Y2CoGe (Amm2) by DFT-r2SCAN -> Ge 4p PDOS per atom integrated over occupied states 3.3, mean energy of the filled germanium 4p states measured from the Fermi level -2.17 eV
Mn4Sr7O13 (P2_1/c) by r2SCAN+U -> Mn 3d PDOS per atom integrated over occupied states 5.0, manganese 3d band centre (filled states only, valence band top at zero) -3.34 eV, O 2p PDOS per atom integrated over occupied states 5.2, oxygen 2p band centre (filled states only, valence band top at zero) -2.31 eV
InZnRhNi (Pmmm) by DFT-r2SCAN -> Ni 3d PDOS per atom integrated over occupied states 9.0, mean energy of the filled nickel 3d states measured from the Fermi level -1.57 eV, Rh 4d PDOS per atom integrated over occupied states 8.6, mean energy of the filled rhodium 4d states measured from the Fermi level -2.48 eV, Zn 3d PDOS per atom integrated over occupied states 10, mean energy of the filled zinc 3d states measured from the Fermi level -7.35 eV
BaSnP2 (C2/c) by r2SCAN+rVV10 -> Ba 5p PDOS per atom integrated over occupied states 6.0, barium 5p band centre (filled states only, valence band top at zero) -13.12 eV, Sn 5s PDOS per atom integrated over occupied states 1.2, tin 5s band centre (filled states only, valence band top at zero) -8.11 eV, Sn 5p PDOS per atom integrated over occupied states 2.3, P 3p PDOS per atom integrated over occupied states 4.2
Rh4GeAs3 (Pm) by DFT-r2SCAN -> Rh 4d PDOS per atom integrated over occupied states 8.2, mean energy of the filled rhodium 4d states measured from the Fermi level -3.25 eV, Ge 4s PDOS per atom integrated over occupied states 1.4, mean energy of the filled germanium 4s states measured from the Fermi level -9.47 eV, Ge 4p PDOS per atom integrated over occupied states 2.6, mean energy of the filled germanium 4p states measured from the Fermi level -4.19 eV
PdZr6N4 (Cmcm) by DFT-r2SCAN -> Pd 4d PDOS per atom integrated over occupied states 9.1, mean energy of the filled palladium 4d states measured from the Fermi level -4.05 eV, Zr 4d PDOS per atom integrated over occupied states 2.7, mean energy of the filled zirconium 4d states measured from the Fermi level -3.14 eV, N 2p PDOS per atom integrated over occupied states 4.1, mean energy of the filled nitrogen 2p states measured from the Fermi level -5.16 eV
SnIn2SrO6 (R3) by DFT-r2SCAN -> Sn 5p PDOS per atom integrated over occupied states 0.9, tin 5p band centre (filled states only, valence band top at zero) -3.09 eV, O 2p PDOS per atom integrated over occupied states 5.0, oxygen 2p band centre (filled states only, valence band top at zero) -1.68 eV
Ti4OS8Cl6 (C2/c) by r2SCAN+rVV10 -> Cl 3p PDOS per atom integrated over occupied states 5.4, chlorine 3p band centre (filled states only, valence band top at zero) -2.22 eV
Gd4MgIr (F-43m) by DFT-r2SCAN -> Gd 5d PDOS per atom integrated over occupied states 2.2, mean energy of the filled gadolinium 5d states measured from the Fermi level -1.55 eV, Gd 4f PDOS per atom integrated over occupied states 7.0, mean energy of the filled gadolinium 4f states measured from the Fermi level -5.40 eV, Ir 5d PDOS per atom integrated over occupied states 8.1, mean energy of the filled iridium 5d states measured from the Fermi level -2.75 eV
Cr4CoAgSe8 (F-43m) by DFT-r2SCAN -> Se 4p PDOS per atom integrated over occupied states 4.6, mean energy of the filled selenium 4p states measured from the Fermi level -2.83 eV
GaNi2Ti2 (P4_2/mnm) by DFT-r2SCAN -> Ga 4p PDOS per atom integrated over occupied states 2.7, mean energy of the filled gallium 4p states measured from the Fermi level -3.07 eV
Sn4Pd2EuNa (Amm2) by DFT-r2SCAN -> Eu 5d PDOS per atom integrated over occupied states 1.8, mean energy of the filled europium 5d states measured from the Fermi level -3.25 eV, Eu 4f PDOS per atom integrated over occupied states 6.9, mean energy of the filled europium 4f states measured from the Fermi level -0.37 eV, Pd 4d PDOS per atom integrated over occupied states 9.3, mean energy of the filled palladium 4d states measured from the Fermi level -3.43 eV